Simulation summary

When VNi3B4 (space group P63/m) is calculated with PBE, the magnetic moment is 0.0 μB/atom. We ran HSE06 on ScThN3 (space group P4/mbm) and found that its calculated VBM–CBM gap is 0.0 eV. When V3FeAs2 (space group P-4m2) is calculated with PBEsol (remark: the magnetic order is undecided), the maximum local magnetic moment is 0.32 Bohr magnetons, the volume magnetization μ0M is 0.08 T, the absolute DOS spin polarization at EF is 2 % and the energy by which FM order is favored over the best competing order is 2 meV per magnetic atom. We ran r²SCAN on orthorhombic CoH2Ni2 (space group Immm) and found that its maximum local magnetic moment is 1.77 Bohr magnetons, its volume magnetization μ0M is 0.00 T, its absolute DOS spin polarization at EF is 0.0 % and its energy by which FM order is favored over the best competing order is -50.1 meV per magnetic atom.